[DFT (PBEsol)] Hf2ZrRu3Ge2Si (space group Amm2): formation energy = -0.90 eV per atom
[DFT (r2SCAN)] Y2TeSe2 (space group C2/m): formation energy = -2.04 eV per atom
[BEEF-vdW] Al3 Cu3 Nb2 Ni3 Ti1 (space group Imm2, No. 44): formation energy = -0.35 eV per atom
[hybrid DFT (HSE06)] Al1 In1 O3 (space group Pnma, No. 62): formation energy = -2.33 eV per atom
[DFT-LDA] Ba1 O3 (space group Aea2, No. 41) (remark: doubtful: it includes the strain energy of another functional's geometry): formation energy = -1.64 eV per atom
[DFT (r2SCAN)] Ir1 Pt1 Zr4 (space group P4/mcc, No. 124): formation energy = -0.78 eV per atom
[DFT (PBEsol)] Co1 Ni1 Pd1 Pt1 (space group I-4m2, No. 119): formation energy = -0.02 eV per atom
[hybrid DFT (HSE06)] As1 Cu1 S1 Si1 (space group R3m, No. 160) (remark: doubtful: it includes the strain energy of another functional's geometry): formation energy = -0.38 eV per atom
[r2SCAN+SOC] As2 Au1 La1 Zn1 (space group P3m1, No. 156) (remark: doubtful: it includes the strain energy of another functional's geometry): formation energy = -0.82 eV per atom
[DFT (PBEsol)] Co2 Si3 Ti2 Zr1 (space group Cmcm, No. 63): formation energy = -0.87 eV per atom
[DFT (r2SCAN)] Se5 Tl2 (space group C2/m, No. 12): formation energy = -0.19 eV per atom
[rev-vdW-DF2] In2Al3GaTe5Se (space group Cm): formation energy = -0.39 eV per atom
[r2SCAN+rVV10] SiSn (space group I213) (remark: doubtful: it includes the strain energy of another functional's geometry): formation energy = 0.36 eV per atom
[vdW-DF-C09] As2 Ta1 W1 (space group Amm2, No. 38) (remark: doubtful: it includes the strain energy of another functional's geometry): formation energy = -0.10 eV per atom
[DFT (PBEsol)] Bi1 In1 Te1 (space group Pnma, No. 62): formation energy = -0.19 eV per atom
[DFT (PBEsol)] Ca3Pt2Au (space group Cmmm): formation energy = -0.79 eV per atom
[hybrid DFT (HSE06)] WSnS4 (space group Cm), sheet, 1 layer (remark: doubtful: it includes the strain energy of another functional's geometry): formation energy = -0.28 eV per atom
[hybrid DFT (HSE06)] Ba1 Li2 S1 Si1 Te3 (space group Cm, No. 8) (remark: doubtful: it includes the strain energy of another functional's geometry): formation energy = -1.13 eV per atom
[DFT-LDA] Ag1 B1 S2 (space group C2/c, No. 15) (remark: doubtful: it includes the strain energy of another functional's geometry): formation energy = -0.33 eV per atom
[hybrid DFT (HSE06)] In1 O4 P1 (space group I-4, No. 82) (remark: doubtful: it includes the strain energy of another functional's geometry): formation energy = -2.12 eV per atom
[DFT-LDA] Cd1 Pb1 Rb2 (space group Cmcm, No. 63) (remark: doubtful: it includes the strain energy of another functional's geometry): formation energy = -0.17 eV per atom
[DFT (r2SCAN)] Sn2 V1 (space group P6₂22, No. 180): formation energy = 0.16 eV per atom
[hybrid DFT (HSE06)] Ag1 Au1 Ca6 (space group I4/mmm, No. 139) (remark: doubtful: it includes the strain energy of another functional's geometry): formation energy = -0.25 eV per atom
[AM05] B-Nb₂O₅ (space group C2/c, No. 15) (remark: doubtful: it includes the strain energy of another functional's geometry): formation energy = -2.80 eV per atom; vs expt.: Nb2O5 (monoclinic): formation enthalpy = -1897 kJ/mol (298 K)
[PET-OMat-S (machine-learned potential)] ordered Hf₀.₇₅Zr₀.₂₅NiGe (space group Pm, No. 6): formation energy = -0.74 eV per atom
[hybrid DFT (HSE06)] Al2 Ni3 Pd6 Pt5 (space group C2, No. 5) (remark: doubtful: it includes the strain energy of another functional's geometry): formation energy = -0.49 eV per atom
[DFT-LDA] ordered In₀.₅Ga₀.₅F₃ (space group R-3, No. 148) (remark: doubtful: it includes the strain energy of another functional's geometry): formation energy = -2.75 eV per atom
[DFT (r2SCAN)] Ag1 Cl6 In1 K1 (space group C2, No. 5): formation energy = -1.29 eV per atom
[hybrid DFT (HSE06)] Br1 Ca1 I2 Rb1 (space group P2₁/m, No. 11): formation energy = -1.92 eV per atom
[DFT (PBEsol)] Rh3 Sc1 Y2 (space group P4/mmm, No. 123): formation energy = -0.85 eV per atom
[MS0] Al1 V1 W1 (space group P3m1, No. 156) (remark: doubtful: it includes the strain energy of another functional's geometry): formation energy = -0.18 eV per atom
[DFT (PBEsol)] Hf5 Mg1 Ni6 (space group Immm, No. 71): formation energy = -0.43 eV per atom